Sc substituting for Nb in 2H-NbSe2 in P63/mmc (12.5% Sc) was studied in HSE06+D3(BJ) (remark: doubtful: the cells may differ in a second way, such as a distortion that only some of them made, so their differences needn't come from the stated change), where its density of states within about 0.4 eV of the Fermi level equals 0.315 states/eV per atom.
Within r2SCAN, C substituting for Se in Zr3Se2 in #139 (with 10% carbon) is found to have a density of states within about 0.4 eV of the Fermi level of 0.502 states/eV per atom.
Ru3Co in #187 was studied in HSE06 (remark: doubtful: the cells may be in different spin or electronic states, so their differences needn't come from the stated change), where its density of states within about 0.4 eV of the Fermi level equals 0.675 states/eV per atom, its spin polarisation near the Fermi level equals -16.91 % and its largest spin moment on one atom equals 2.205 μB.
Within r2SCAN, Nb substituting for Sn in D019 Ti3Sn in P63/mmc (1 in 6) is found to have a density of states within about 0.4 eV of the Fermi level of 1.109 states/eV per atom.
A neutral Li vacancy in Li2CdGe in Fm-3m (32-atom cell) was studied in PBEsol, where its density of states within about 0.4 eV of the Fermi level equals 0.305 states/eV per atom.
W2Rh9Zn in #123 was studied in r2SCAN+SOC, where its density of states within about 0.4 eV of the Fermi level equals 0.723 states/eV per atom.
Within HISS, a neutral Ta vacancy (site 1 of 2) in HfTa2Nb3C6 in #156 (48-atom supercell) is found to have a density of states within about 0.4 eV of the Fermi level of 0.230 states/eV per atom.
A neutral Ge interstitial in Y2Zn6Ge3 in P31m (33-atom cell) was studied in r2SCAN, where its density of states within about 0.4 eV of the Fermi level equals 0.211 states/eV per atom.
Cr substituting for Al in B2 RuAl in #221 (substituted fraction x = 1/16) was studied in HSE06, where its density of states within about 0.4 eV of the Fermi level equals 0.528 states/eV per atom.
Mn substituting for Fe (next to 4 Fe and 4 Si) in gupeiite (Fe3Si) (with 16.7% manganese) was studied in WC, where its density of states within about 0.4 eV of the Fermi level equals 0.925 states/eV per atom, its spin polarisation near the Fermi level equals 33.20 %, its net spin moment of the cell equals 7.107 μB and its largest spin moment on one atom equals 2.329 μB.
Hf3Zr2CN4 in #160 was studied in PBEsol, where its density of states within about 0.4 eV of the Fermi level equals 0.283 states/eV per atom.
Within r2SCAN, Hg substituting for Al (site 2 of 2) in D022 NbAl3 (substituted fraction x = 1/27) is found to have a density of states within about 0.4 eV of the Fermi level of 0.209 states/eV per atom.
Within PBEsol, RhAuCu4 in F-43m is found to have a density of states within about 0.4 eV of the Fermi level of 0.465 states/eV per atom.
Se substituting for I (site 2 of 3) in La6Ge3I5 in P-1 (1 in 10) was studied in r2SCAN+D3(BJ)-ATM, where its density of states within about 0.4 eV of the Fermi level equals 0.196 states/eV per atom.
Within vdW-DF3-opt2, SrAu11Cu in #2 (remark: doubtful) is found to have a density of states within about 0.4 eV of the Fermi level of 0.258 states/eV per atom.
Y2Rh3Sn5 in #4 was studied in r2SCAN+D3(BJ), where its density of states within about 0.4 eV of the Fermi level equals 0.404 states/eV per atom.